First-principles data

formula & case & functional & remark & energy of the electron-impact ionisation cross-section maximum [eV] \\
\hline
gaseous SnH2I & name: dihydridoiodotin & binary-encounter-Bethe (BEB) theory on G0W0 levels//ωB97X-D3(BJ) & not checked against measurements & 50 \\
gaseous BCl2(NEt2) & name: dichloro(diethylamino)borane & binary-encounter-Bethe (BEB) theory on G0W0 levels//ωB97X-D3(BJ) & not checked against measurements & 72 \\
gaseous Zn(SiH3)2 & name: bis(silyl)zinc & binary-encounter-Bethe (BEB) theory on G0W0 levels//ωB97X-D3(BJ) & not checked against measurements & 60 \\
gaseous SiH & name: silylidyne radical & binary-encounter-Bethe (BEB) theory on G0W0 levels//ωB97X-D3(BJ) & not checked against measurements & 48 \\
gaseous Mg(SMe)2 & name: bis(methanethiolato)magnesium & binary-encounter-Bethe (BEB) theory on G0W0 levels//ωB97X-D3(BJ) & not checked against measurements & 60 \\
gaseous AsO2 & name: arsenic dioxide & binary-encounter-Bethe (BEB) theory on G0W0 levels//ωB97X-D3(BJ) & not checked against measurements & 86 \\
gaseous GaMe3(AsH3) & name: (arsine)trimethylgallium & binary-encounter-Bethe (BEB) theory on G0W0 levels//ωB97X-D3(BJ) & not checked against measurements & 68 \\
gaseous Mg(OH)(hfac) & name: (hexafluoroacetylacetonato)(hydroxo)magnesium & binary-encounter-Bethe (BEB) theory on G0W0 levels//ωB97X-D3(BJ) & not checked against measurements & 102 \\
gaseous iPr-amd & name: the neutral radical of the N,N'-diisopropylacetamidinato ligand & binary-encounter-Bethe (BEB) theory on G0W0 levels//ωB97X-D3(BJ) & not checked against measurements & 74 \\
gaseous GeMe(OMe) & name: methoxo(methyl)germanium & binary-encounter-Bethe (BEB) theory on G0W0 levels//ωB97X-D3(BJ) & not checked against measurements & 70 \\
gaseous BEt2Cl & name: chlorodiethylborane & binary-encounter-Bethe (BEB) theory on G0W0 levels//ωB97X-D3(BJ) & not checked against measurements & 71 \\
gaseous AsH2Br & name: bromoarsine & binary-encounter-Bethe (BEB) theory on G0W0 levels//ωB97X-D3(BJ) & not checked against measurements & 58 \\